First-principles data

- sillenite Bi$_{12}$GeO$_{20}$: r²SCAN shear modulus 33 GPa, Young's modulus 84 GPa; vs measured: shear modulus 34.95 GPa (cubic, single crystal, 295 K, Hill average of single-crystal constants, adiabatic, resonance), Young's modulus 82 GPa
- La(CN$_{2}$)F in No. 63: r²SCAN (remark: without LO-TO splitting) highest zone-center phonon frequency 2085 cm-1
- CdC$_{6}$H$_{9}$N$_{9}$·3H$_{2}$O in No. 9: r2SCAN+rVV10 formation energy -0.28 eV/atom
- Co2Ni13 in P-1: PBEsol density 9.39 g/cm³, energy above competing phases 4 meV/atom, states at Fermi level 1.34 per eV per atom
- spinel CdIn2O4 in Fd-3m, (100) surface: PET-MAD, on structures that it relaxed and DFT didn't (remark: on (100), O next to In, H to In and O) barrier to splitting adsorbed H2O by a learned potential, which relaxed the structures 0.80 eV, transition-state energy for splitting H2O by a learned potential, which relaxed the structures -0.58 eV
- CrB-type niobium monoboride(131) slab in No. 63: r²SCAN surface energy 3.34 J/m2
- Nd$_{2}$InTe in No. 166, neutral V$_{In}$: r2SCAN+rVV10 (remark: 4f moments left out) change of the net moment by a vacancy 0.00 μB
- Ba$_{5}$Ge$_{2}$N$_{6}$ in No. 15, Rh$_{Ge}$: the study of a defect (r2SCAN, against HSE06's band edges) defect's formation energy in mid-gap, under the growth that favours it 1.51 eV, defect's formation energy in mid-gap on its cheapest site, under the growth that favours it 1.51 eV
- TiV$_{2}$Mo(012) slab in No. 71: r2SCAN+rVV10 surface energy 2.70 J/m2
- Sc$_{3}$Zn$_{3}$N in No. 227: r2SCAN+rVV10 bulk modulus 115 GPa
- Cs7YbHg4Ge4Te16 in P1: HSEsol density 6.04 g/cm³, energy above competing phases 49 meV/atom
- Cu$_{8}$Mg$_{16}$PtIn$_{7}$Se$_{32}$ in No. 1: r2SCAN+rVV10 density 4.60 g/cm³, energy above competing phases 76 meV/atom, cohesive energy 3.62 eV/atom, states at Fermi level 0.06 per eV per atom
- Hg$_{3}$Sb$_{2}$As$_{4}$(10$\bar{1}$) slab in No. 15: r2SCAN+rVV10 work function 4.29 eV
- FeAl15Sb12As4 in R3m: r2SCAN+rVV10 formation energy -0.23 eV/atom
- Hf$_{2}$TiN in No. 71, B$_{i}$: r²SCAN binding energy of one added B atom 0.83 eV, volume that one added B atom takes up 7.0 Å³, change of the cell's net moment with one B atom added 0.00 μB
- Ta$_{2}$WB$_{2}$ in No. 127: r²SCAN net magnetic moment 0.00 μB/atom